Computed values

| Compound | Symmetry | Theory | Lowest Γ-point optical phonon frequency (PBEsol, negative if imaginary) [cm-1] | Highest zone-centre vibrational frequency in PBEsol neglecting LO–TO splitting [cm-1] | Lowest cell-doubling zone-boundary phonon frequency from PBEsol (imaginary frequencies given as negative) [cm-1] | Largest imaginary phonon frequency from PBEsol (shown as negative, 0 if none) [cm-1] | Highest phonon frequency calculated with PBEsol [cm-1] |
|---|---|---|---|---|---|---|---|
| double perovskite Sr2AlTaO6 | Fm-3m | PBEsol, harmonic | -50 | 857 | 65 | -50 | 857 |